DFT results

bare (110) facet of RuAl, etch step CH3F(g) → CH (on 2 Al and 2 Ru) + F (on 1 Al) + 2 H (each on 1 Al and 2 Ru) (CH3F breaking its C-F bond), 1.00 nm² cell / r2SCAN+rVV10 (remark: other bonds change too; r2SCAN+rVV10's magnetism here may be an artefact; the saddle may be that of another motion) / F-C distance at the transition state (a bond that the reaction breaks) 1.39 Å / lower bound on the transition state's imaginary frequency 963 cm-1